Calculated properties

We ran PBE+D3(BJ) on ε-indium(II) selenide (biaxial ε$_∥$ = +1.5%, (0001) plane) and found that its E(ε) − E(0) is 2.598 meV/atom and its ⟨σ$_∥$⟩ (tension positive) is 1.081 GPa.
We ran DFT (PBE) on orthorhombic ScGeSbTe$_4$ (space group Cmme) (biaxial ε$_∥$ = +1.6%, (001) plane) and found that its E(ε) − E(0) is 3.011 meV/atom and its ⟨σ$_∥$⟩ (tension positive) is 1.060 GPa.
We ran DFT (PBEsol) on tetragonal Al$_5$P$_4$As (space group I-4) (-2.4% strain applied along the [001] axis) and found that its E(ε) − E(0) is 2.951 meV/atom and its tension-positive uniaxial stress is -1.799 GPa.
When trigonal SiGe (space group P3m1) (-1% strain applied along the [0001] axis) is calculated with DFT (PBEsol), the E(ε) − E(0) is 1.105 meV/atom and the tension-positive uniaxial stress is -1.607 GPa.
We ran PET-OMAD-S (machine-learned potential) on tetragonal sodium orthothiostannate (space group P-42$_1$c) (+2% strain applied along the [110] axis) and found that its E(ε) − E(0) is 0.927 meV/atom and its tension-positive uniaxial stress is 0.616 GPa.
We ran DFT (r2SCAN) on a two-dimensional crystal of carbon (-1.6% in-plane biaxial strain) and found that its E(ε) − E(0) is 18.99 meV/atom and its mean normal membrane stress (tension positive) is -7.428 N/m.
When nitratine (NaNO3) (space group R-3c) (-3% biaxial strain in the (0001) plane) is calculated with RPBE, the E(ε) − E(0) is 4.560 meV/atom and the ⟨σ$_∥$⟩ (tension positive) is -1.697 GPa.
We ran Stillinger-Weber (force field) on rhombohedral Hg$_3$Cd$_5$S$_7$Se (space group R3m) (+1.5% strain applied along the [0001] axis) and found that its E(ε) − E(0) is 1.679 meV/atom and its tension-positive uniaxial stress is 1.427 GPa.
When a two-dimensional crystal of BiSbTe$_3$ (+1.5% in-plane biaxial strain) is calculated with DFT (PBEsol), the E(ε) − E(0) is 2.958 meV/atom and the mean normal membrane stress (tension positive) is 1.065 N/m.
We ran MACE-MPA-0 (machine-learned potential) on VTiSi2 (space group Cmmm) (+1.5% uniaxial strain along [001]) and found that its E(ε) − E(0) is 1.386 meV/atom and its tension-positive uniaxial stress is 2.103 GPa.
When rhombohedral AlIn$_5$N$_6$ (space group R3) (biaxial ε$_∥$ = -1.2%, (0001) plane) is calculated with DFT (PBE), the E(ε) − E(0) is 3.773 meV/atom and the ⟨σ$_∥$⟩ (tension positive) is -3.266 GPa.
We ran PET-OMat-S (machine-learned potential) on bronze-phase titanium(IV) oxide (biaxial ε$_∥$ = -1.5%, (001) plane) and found that its E(ε) − E(0) is 5.884 meV/atom and its ⟨σ$_∥$⟩ (tension positive) is -5.150 GPa.
We ran PET-OMat-S (machine-learned potential) on trigonal Al$_3$SbAs$_2$ (space group P3m1) ([11-20]–[1-100] shear strain: +6.75%) and found that its E(ε) − E(0) is 13.61 meV/atom and its shear stress component is 2.484 GPa.
We ran SevenNet-l3i5 (machine-learned potential) on MnP-type FeAs (space group Pnma) (+1.5% biaxial strain in the (100) plane) and found that its E(ε) − E(0) is 1.464 meV/atom and its ⟨σ$_∥$⟩ (tension positive) is 1.052 GPa.
We ran DFT (r2SCAN) on orthorhombic ZnCdTe$_2$ (space group Pmn2$_1$) (biaxial ε$_∥$ = +1%, (001) plane) and found that its E(ε) − E(0) is 1.636 meV/atom and its ⟨σ$_∥$⟩ (tension positive) is 0.891 GPa.
We ran MACE-MPA-0 (machine-learned potential) on Ni2CuAl3 (space group P4mm) (+2.4% uniaxial strain along [001]) and found that its E(ε) − E(0) is 2.477 meV/atom and its tension-positive uniaxial stress is 2.472 GPa.
We ran SevenNet-l3i5 (machine-learned potential) on NaMgF3 (space group Pnma) (+1.5% uniaxial strain along [100]) and found that its E(ε) − E(0) is 0.845 meV/atom and its tension-positive uniaxial stress is 1.546 GPa.
When cubic LaAlO3 (space group Pm-3m) (-1.5% uniaxial strain along [111]) is calculated with TPSS, the E(ε) − E(0) is 3.212 meV/atom and the tension-positive uniaxial stress is -6.018 GPa.
When monoclinic AlCuAg (space group C2/m) (biaxial ε$_∥$ = +3%, (001) plane) is calculated with PET-OMAD-S (machine-learned potential), the E(ε) − E(0) is 2.933 meV/atom and the ⟨σ$_∥$⟩ (tension positive) is 0.199 GPa.
We ran DFT (PBEsol) on rhombohedral Sn$_4$As$_3$ (space group R-3m) (+3.6% strain applied along the [1-100] axis) and found that its E(ε) − E(0) is 6.799 meV/atom and its tension-positive uniaxial stress is 2.414 GPa.
When beta-sodium tetrathiophosphate (+4.5% strain applied along the [111] axis) is calculated with PET-MAD-S 1.6+D3(BJ) (machine-learned potential), the E(ε) − E(0) is 0.858 meV/atom and the tension-positive uniaxial stress is 0.332 GPa.
We ran PET-MAD-S 1.6 (machine-learned potential) on orthorhombic Ge$_2$N$_2$O (space group Cmc2$_1$) (+1% biaxial strain parallel to (001), zero out-of-plane strain) and found that its E(ε) − E(0) is 1.731 meV/atom and its ⟨σ$_∥$⟩ (tension positive) is 1.937 GPa.
When orthorhombic NbPb$_2$ScO$_6$ (space group Amm2) (biaxial ε$_∥$ = +2%, (100) plane) is calculated with PET-OMAD-S (machine-learned potential), the E(ε) − E(0) is 5.145 meV/atom and the ⟨σ$_∥$⟩ (tension positive) is 2.793 GPa.
We ran PET-OMAD-S (machine-learned potential) on In3GaPAs3 (space group Pmm2) (-3% biaxial strain in the (001) plane) and found that its E(ε) − E(0) is 12.12 meV/atom and its ⟨σ$_∥$⟩ (tension positive) is -2.511 GPa.